DFT results

Calculations on Ti2FeIr (space group Fm-3m) with r2SCAN+rVV10 yield a density of states within about 0.4 eV of the Fermi energy of 0.511 states/eV per atom, a spin polarization P close to the Fermi level of 38.54 % and a largest atomic spin magnetic moment of 1.944 Bohr magnetons. With DFT-r2SCAN, we obtain for the point defect Y(Sn) in hexagonal Ni3Sn (1/6 substitution) a density of states within about 0.4 eV of the Fermi energy of 0.836 states/eV per atom. With DFT-HSE06, we obtain for the neutral point defect Si(C) in GeSi3C (space group R-3m) (40-atom supercell) a density of states within about 0.4 eV of the Fermi energy of 0.028 states/eV per atom. With vdW-DF-C09, we obtain for the point defect Ge(As) in AuBi2As (space group R3m) (1/7 substitution) a density of states within about 0.4 eV of the Fermi energy of 0.443 states/eV per atom.